Crystal & System & Theory & Remark & Minimum N–Ga bond length [Å] & Maximum bond distance r_max(N–Ga) [Å] & Distance from surface N to the bonded Hf atom of the adsorbate [Å] \\
\hline
pristine GaN(10-10) & surface N atom (bonded to 3 Ga, and to Hf of the adsorbate; 0.2 Å above the adsorbate-free surface's top heavy atom) beside the adsorbed product of the step Hf(NMe2)4 → Hf(NMe2)3* + NMe2*, at a coverage of 1.01/nm² & r2SCAN+rVV10 & the product may have lower forms & 2.01 & 2.08 & 2.14 \\